a-Ta0.5Ti0.29Al0.21O2.145 by r2SCAN+rVV10 (remark: a learned potential made the glass) -> mean Born charge (Al) 3.29 e, mean Born charge (O) -2.36 e, mean Born charge (Ta) 5.95 e, mean Born charge (Ti) 4.87 e